We ran DFT-PBEsol on trigonal SnYCsCl6 (space group P312) (remark: without LO-TO splitting) and found that its maximum zone-center phonon frequency (no LO-TO splitting) is 252 cm^-1.
We ran DFT-r2SCAN on Nb7Mo (space group I4/mmm) and found that its density of states within about 0.4 eV of the Fermi energy is 1.243 states/eV per atom.
We ran DFT-r2SCAN on IrRu3O8 (space group R-3) (remark: doubtful: the average over energy may be far from the value at the Fermi level itself, and can even change the other way) and found that its density of states within about 0.4 eV of the Fermi energy is 0.472 states/eV per atom.
When the (010) surface plane of monoclinic LaO2 (space group C2/m) (slab thickness = 8.2 Å) is calculated with DFT-HSE06, the calculated E_g is 3.77 eV.
When a neutral indium monovacancy (VIn) in tetragonal InPd2Pt (space group P4/mmm) (calculated in a cell of 32 atoms) is calculated with DFT-PBEsol, the density of states within about 0.4 eV of the Fermi energy is 0.859 states/eV per atom.
When a two-dimensional crystal of trigonal SbSeCl (space group P3m1) (1 layer thick) is calculated with evGW0+BSE, the binding energy of the lowest zero-momentum exciton is 0.658 eV and the photon energy of the first optically allowed exciton resonance is 2.727 eV.
We ran HISS on a two-dimensional crystal of monoclinic SnPbS2 (space group P21/c) (1 layer thick) and found that its conduction band minimum below the vacuum level is 2.60 eV.
When neutral oxygen in an interstitial position (O_i) in orthorhombic Tl3RbI4 (space group Cmmm) (supercell size: 32 atoms, reference: pure elements) is calculated with DFT-HSE06 (remark: doubtful: it includes the strain energy of another functional's geometry), the E_form is 0.78 eV.
We ran DFT (LDA) on zinc incorporated on the silicon sublattice (ZnSi) in cubic NiIrSi (space group F-43m) (substituted fraction x = 1/8) and found that its density of states within about 0.4 eV of the Fermi energy is 0.537 states/eV per atom.
We ran HSEsol on RuCo3 (space group P-3m1) and found that its net spin moment is 1.51 μB per atom.
When a neutral aluminum monovacancy (VAl) (site 1 of 5) in triclinic Al10Cu3Ru2 (space group P-1) (supercell size: 30 atoms, reference: pure elements) is calculated with DFT-r2SCAN, the E_form is 2.71 eV.
We ran r2SCAN+D4 on a neutral As-on-P antisite (site 3 of 5) in InGa7P5As3 (space group Pm) (32-atom cell, from the pure elements) and found that its E_form is 0.12 eV.
We ran DFT-HSE06 on La6Mn2InGaS14 (space group P3) (remark: not the ground state) and found that its speed of sound (shear waves, polycrystal) is 2.496 km s⁻¹ and its Debye temperature from elastic wave velocities is 288.6 K.
We ran vdW-DF2 on gallium incorporated on the indium sublattice (GaIn) in hexagonal InAg5 (space group P-62m) (substituted fraction x = 1/6) and found that its density of states within about 0.4 eV of the Fermi energy is 0.278 states/eV per atom.
We ran HISS on the (010) surface plane of orthorhombic CdMg2S2Se (space group Cmc21) (slab thickness = 3.6 Å) and found that its VBM depth below vacuum is 7.13 eV.
When Zr3S2Se3Te (space group Cm) is calculated with rVV10, the density of states within about 0.2 eV of the Fermi energy is 0.132 states/eV per atom, the VRH shear modulus G is 20.67 GPa, the E_Hill is 51.14 GPa and the ν (Hill average) is 0.237.